AgCr4MnSe8 [F-43m] (-2.4% biaxial strain in the (001) plane, other dimensions held) was studied in PET-OMat-S (machine-learned potential), where its energy relative to the unstrained cell equals 12.11 meV/atom and its mean in-plane stress, positive in tension equals -3.912 GPa.
Within PBEsol+DMFT, CaCo2Sn2 [I4/mmm] is found to have a largest lasting moment of a d shell in the paramagnet of 0.242 μB, a largest instantaneous moment of a d shell of 1.420 μB and a mass enhancement of the quasiparticles of 1.460.
Within HSE12, BaFeP2Pt [F222] is found to have a density of states within about 0.4 eV of the Fermi level of 0.306 states/eV per atom and a largest spin moment on one atom of 3.147 μB.
In2La2S5Se [Cm] (on the lattice of Y2In2SeS5) was studied in B1WC, where its calculated band gap equals 1.66 eV.